First-principles data

triclinic C16H20CoN14S2 (No. 2), (010) surface, H (out of 3 H) termination above 2 H (out of H2N2), C (out of CH), C, H (out of CH), 2 N (out of H2N2), 2 H (out of 3 H) and CHN, from the bulk band edges by HSE06 → EA 1.20 eV
orthorhombic MoK2OCl5 (No. 62), (100) surface, half a plane of O2Cl2 termination above Mo, 2 Cl, 2 K, Cl, 2 Cl, Cl, 2 K, 2 Cl, Mo and O2Cl2, from the bulk band edges by HSE06 → EA 4.36 eV
tetragonal TiCsF4 (No. 129), (100) surface, CsF termination above F, from the bulk band edges by r²SCAN+U → EA 0.66 eV
RuPSe (P21/c), (001) surface, ending in P over Se, from the bulk band edges by r²SCAN → EA 4.96 eV
orthorhombic CaO2 (No. 33), (100) surface, O termination above Ca, from the bulk band edges by HSE06 → EA -0.47 eV
monoclinic Ba2SiSe4 (No. 11), (10-1) surface, Ba termination above Se, from the bulk band edges by HSE06 → EA 1.38 eV
hexagonal NbCrBa2O6 (No. 194), (10-10) surface, 2 O termination above half a plane of Ba2Cr4O2 and 4 O, from the bulk band edges by r²SCAN+U → EA 2.28 eV
Zn2SnGeAs4 (I-4), (110) surface, ending in As over ZnGe, from the bulk band edges by HSE06 → EA 4.43 eV
monoclinic Cd2SiP4O14 (No. 15), (100) surface, Cd termination above O, from the bulk band edges by r²SCAN → EA 2.51 eV
rhombohedral WZnF6 (No. 148), (01-12) surface, half a plane of F termination above 2 F and ZnW, from the bulk band edges by r²SCAN+U → EA 5.00 eV
trigonal GaInMgF6 (No. 149), (2-1-14) surface, GaInMgF6 termination above GaInMgF6, from the bulk band edges by HSE06 → EA 2.25 eV
monoclinic CuNa2F4 (No. 14), (010) surface, F termination above Na, from the bulk band edges by r²SCAN → EA 3.66 eV